First-principles data

When the ScAgGe (112̄0) surface [#187] (4.3 Å thick film) is calculated with HSE06, the calculated band gap is 0.0 eV. When a neutral interstitial F atom in LaNiO₆At [#149] (27 atoms per supercell) is calculated with r2SCAN, the largest displacement of a host atom is 0.189 Å. When Mg at the Zn position (site 1 of 3) in ordered Cd₀.₆₂₅Zn₀.₃₇₅Se₀.₇₅Te₀.₂₅ [#160] (1 in every 9 substituted) is calculated with r2SCAN, the substitution energy E_sub is -1.4 eV. We ran LDA on a neutral Si-on-Pt antisite defect (site 4 of 4) in TiPt₄Pd₃Si₈ [#6] (32-atom cell, chemical potentials of the pure elements) (remark: doubtful: it includes the strain energy of another functional's geometry) and found that its formation enthalpy is 2.7 eV. We ran HSE06 on Ru at the Ir position in Sr₂IrCoSi₂ [#115] (1 in every 4 substituted) (remark: doubtful: it includes the strain energy of another functional's geometry) and found that its substitution energy E_sub is 0.6 eV. When the (100) surface of WRuNi2 [I-4m2] (3.7 Å film) is calculated with HSE06, the calculated band gap is 0.0 eV. When the ordered Mg₀.₅Cd₀.₂₅Zn₀.₂₅Te (112̄0) surface [#160] (9.0 Å thick film) is calculated with HSE06, the calculated band gap is 2.8 eV. When Ba5RhAu2 [Pbam] is calculated with MS0 (remark: doubtful: it includes the strain energy of another functional's geometry), the formation energy is -0.5 eV/atom. We ran r2SCAN on La₂NiGaSi₂ [#44] and found that its formation energy is -0.8 eV/atom. When the (010) surface of Hf2Ti3Ge4 [P21/c] (10.3 Å film) is calculated with HSE06 (remark: doubtful: it includes the strain energy of another functional's geometry), the γ_surf is 2.2 J/m^2. When a sheet of Zr3TaSe8 [C2/m] (2 layers) is calculated with rVV10, the cleavage energy Ecl is 0.4 J/m^2. When Ge at the Si position (site 5 of 5) in TaW₄Si₁₀ [#139] (with 10% germanium) is calculated with v2-sregTM, the DOS within ~0.4 eV of EF is 0.177 states/eV per atom. When Li₂AgAsSe₂S₂ [#42] is calculated with HSE06, the directional harmonic mean hole mass ⟨1/mh*⟩⁻¹ is 1.156 mₑ and the mixing enthalpy with respect to I4̄2m Li₂AgAsS₄ and I4̄2m Li₂AgAsSe₄ is 4.311 meV/atom. We ran PBEsol on the (010) surface of Ba2Cu2BiS5 [C2/m] (6.0 Å film) and found that its work function φ is 4.2 eV. We ran HSEsol on Ca₆Sn₂NF [#225] and found that its calculated widest gap in the density of states around EF is 0.590 eV and its calculated electronic gap between occupied and empty levels is 0.590 eV. We ran HSE06 on Ti₁₀BC₅Si₄ [#10] (remark: doubtful: it includes the strain energy of another functional's geometry) and found that its mixing enthalpy with respect to R3̄m Ti₅C₃Si₂ and R3̄m Ti₅B₃Si₂ is -9.654 meV/atom.